| compound | symmetry | case | theory | remark | result |
|---|---|---|---|---|---|
| YCu₂Si₂ (1 0 0) surface | I4/mmm | 5.9 Å thick film | r²SCAN | - | DOS near EF (about ±0.2 eV) 0.508 states/eV per atom |
| RhAl4Ge | I41/amd | - | MACE-MPA-0 (machine-learned potential) | - | compression modulus 89 GPa |
| InTaOBr₄ | C2 | two-dimensional crystal, 2L | rVV10 | - | effective mass of electrons 0.47 mₑ |
| Sr2AgZn | P4/mmm | neutral Ag vacancy, 32-atom cell, from the pure elements | HSE | doubtful: it includes the strain energy of another functional's geometry | defect formation enthalpy ΔHf 0.55 eV |
| Gd₃CuO₆ | P1̄ | - | SevenNet-0+D3(BJ) (machine-learned potential) | - | compression modulus 87 GPa |
| RbKAuSb | Amm2 | - | HSE12 | - | calculated maximum bandgap in the neighbourhood of the Fermi energy 1.686 eV; calculated HOMO-LUMO gap 1.686 eV |
| CaPSe₃ | P2₁/c | - | GGA-PBEsol | - | calculated band gap 2.06 eV |
| RhZn₂Ga (0001) surface | P6₃/mmc | 11.9 Å thick film | HSE | doubtful: it includes the strain energy of another functional's geometry | surface energy σ 1.15 J m-2 |
| Ca₃WN₃ | P6₃/m | - | GGA-PBEsol | - | DOS near EF (about ±0.4 eV) 0.513 states/eV per atom; G_VRH 34.47 GPa; Young's modulus E in the Hill approximation 88.95 GPa; C11 103.3 GPa; C12 55.67 GPa; C13 45.79 GPa |
| Cr4Ru | I4/m | (100) surface, 9.6 Å film | HSE12s | - | work function φ 4.21 eV |
| SrLa₂S₂F₄ (1 0 0) surface | I4/mmm | 4.0 Å thick film | r²SCAN | - | electron affinity (EA) 1.97 eV |
| ordered SrCuSb₀.₅As₀.₅ | Imma | - | r²SCAN | - | DOS near EF (about ±0.4 eV) 0.094 states/eV per atom; energy of mixing ΔE_mix (reference states: SrCuAs and SrCuSb, both in space group P4/nmm) 8.425 meV/atom |